Within PBEsol, Au3Li2Er (P4/mmm) (remark: not the ground state; doubtful: the run may have ended in a false, metastable or unconverged electronic or spin state) is found to have an enthalpy of formation of -0.62 eV/atom.

MnGeTe3 (R-3) (no spin) was studied in rev-vdW-DF2, where its average volume per atom equals 24.7 Å3/atom.

BiScO4 (Cmmm) (+0.5% isotropic strain within the (010) plane) was studied in MN12-SX, where its theoretical E_g (direct) equals 2.071 eV and its median photon energy of the optical transitions equals 8.382 eV.

CdAu2GeTe4 (Amm2) was studied in PBEsol, where its average volume per atom equals 31.1 Å3/atom.